We ran DD-RSH-CAM on a substitutional Se impurity at the O site in bixbyite Dy2O3 and found that its dNN(Se–Dy) at q = 0 is 2.56 Å, its Se dopant offset from the lattice site at q = 0 is 0.55 Å, its dNN(Se–Dy) at q = -1 is 2.55 Å, its Se dopant offset from the lattice site at q = -1 is 0.54 Å, its dNN(Se–Dy) at q = -2 is 2.56 Å and its Se dopant offset from the lattice site at q = -2 is 0.53 Å.